Calculated properties

formula, space group, system, measured, functional, result
AgAlxGa1−xSe2 (x = 0.75), "I-42d, no. 122", random solid solution, -, DFT (r2SCAN), E_f -0.69 eV atom⁻¹
RbAgSe4, "P212121, no. 19", "I dopant on a Se site, site 4a at 0.19 0.86 0.1", -, hybrid DFT (HSE06), (+/0) thermodynamic transition level above the valence band edge 0.78 eV; (+/0) thermodynamic transition level below the conduction band edge 1.16 eV; (0/-) thermodynamic transition level above the valence band edge 1.05 eV; (0/-) thermodynamic transition level below the conduction band edge 0.90 eV
molybdenum trioxide, "Cmcm, no. 63", "(010)-oriented surface, terminated by 2 O, with Mo beneath, from the bulk band edges", MoO3 (Pnma): electron affinity = 6.4 eV, DFT (r2SCAN), conduction band minimum below the vacuum level 6.43 eV
Sn3Ge, "P-4m2, no. 115", "(001)-oriented surface, Sn-terminated, with Sn and Ge beneath", -, DFT (r2SCAN), workfunction 4.34 eV